Computed values

crystal; symmetry; system; method; remark; electron affinity [eV]
(010) Cd3STe2 surface; Imm2; film thickness 13.3 Å; HSE06; -; 4.0
(100) InGaAl3P5 surface; Imm2; film thickness 3.9 Å; HSE06; -; 3.5
Cd3Zn2SeTe4; Imm2; (010) surface, 4.4 Å film; HISS; -; 3.3
PbClI; P3m1; 2D slab, 3-layer stack; HSE12; doubtful; 3.5
(010) Fr2Na3Br5 surface; C2/m; film thickness 4.7 Å; PBEsol; -; 1.6
(001) Al2MoO6 surface; P4_2/mnm; film thickness 17.1 Å; r2SCAN-L; -; 3.9
(11-20) In5NAs3Sb surface; R3m; film thickness 4.2 Å; HSE06; -; 3.5
(010) BeGeN2 surface; Pna2_1; film thickness 8.9 Å; r2SCAN+rVV10; -; 3.4